First-principles data

## SnGeO2 (P4/nmm, No. 129), (001) in-plane biaxial strain of +1.5%
rVV10 results
remark: doubtful
minimum optical phonon frequency ω_min at the Γ point (imaginary modes negative): -108.5 cm-1

## BaB6 (barium hexaboride) (Pm-3m, No. 221), (111) in-plane biaxial strain of +1.5%
revPBE+D3(BJ) results
minimum optical phonon frequency ω_min at the Γ point (imaginary modes negative): 184.6 cm-1

## Al3Rh (Pm-3m, No. 221)
LDA results
minimum optical phonon frequency ω_min at the Γ point (imaginary modes negative): 142.4 cm-1

## MoAl2 (P-3m1, No. 164)
PBEsol results
minimum optical phonon frequency ω_min at the Γ point (imaginary modes negative): 70.13 cm-1

## rhombohedral bismuth selenide
PBE+D3(BJ) results
minimum optical phonon frequency ω_min at the Γ point (imaginary modes negative): 43.20 cm-1

## RbSbP2 (Fd-3m, No. 227)
PBEsol results
minimum optical phonon frequency ω_min at the Γ point (imaginary modes negative): -142.3 cm-1

## TaMnP2 (P-3m1, No. 164)
MACE-MPA-0 (machine-learned potential) results
minimum optical phonon frequency ω_min at the Γ point (imaginary modes negative): 145.5 cm-1

## B2NP (P3m1, No. 156)
LDA results
minimum optical phonon frequency ω_min at the Γ point (imaginary modes negative): 278.3 cm-1

## Sc4GaN5 (I4/m)
MACE-MPA-0 (machine-learned potential) results
minimum optical phonon frequency ω_min at the Γ point (imaginary modes negative): 79.04 cm-1

## In4N3F3 (C2, No. 5)
SevenNet-0 (machine-learned potential) results
minimum optical phonon frequency ω_min at the Γ point (imaginary modes negative): 95.86 cm-1

## cadmoselite (cadmium selenide), +3% strain along the [0001] axis, no transverse cell relaxation
PET-OMAD-S+D3(BJ) (machine-learned potential) results
minimum optical phonon frequency ω_min at the Γ point (imaginary modes negative): 32.97 cm-1

## Ge5Si (Imm2, No. 44), (001) in-plane biaxial strain of +1%
SevenNet-0 (machine-learned potential) results
minimum optical phonon frequency ω_min at the Γ point (imaginary modes negative): 68.98 cm-1

## GeSiO4 (P2, No. 3), uniaxial strain ∥ [001]: -0.5%
PBEsol results
minimum optical phonon frequency ω_min at the Γ point (imaginary modes negative): 62.24 cm-1
mean electronic dielectric constant ε∞: 2.821
polarization-averaged long-wavelength refractive index: 1.679

## MoSeTe, two-dimensional crystal, both in-plane lattice constants changed by +0.5%
PET-MAD-S 1.6 (machine-learned potential) results
minimum optical phonon frequency ω_min at the Γ point (imaginary modes negative): 128.1 cm-1

## Al2PAs (R3m), +1.2% shear strain between [0001] and [1-100]
PBEsol results
minimum optical phonon frequency ω_min at the Γ point (imaginary modes negative): 84.61 cm-1

## Al2Ga2Sc3LuO12 (R3, No. 146), uniaxial strain ∥ [0001]: -1.2%
PBE results
minimum optical phonon frequency ω_min at the Γ point (imaginary modes negative): 115.7 cm-1